According to r²SCAN, a Ga atom (bonded to 4 O; 3.78 Å from the defect) at an O vacancy holding one H (charge +1; as H on metal; the missing O was bonded to 2 In, 1 Ga and 1 Zn; nearest metals Ga at 1.8 Å, In at 2.2 Å, In at 2.3 Å, Zn at 2.4 Å and In at 3.6 Å) in non-crystalline InGaZnO4 formed by cooling at 270 kelvin per picosecond (remark: not checked against measurements; a learned potential made the glass; without the cell's charged background, about 0.2 eV higher per unit of positive charge; with the core hole its sign may differ) has an initial-state contribution to the Ga 1s binding energy shift from the average over Ga atoms in the defect-free film of 0.00 eV and an initial-state contribution to the Ga 1s binding energy shift, referenced to the same atom with no defect present of 0.08 eV.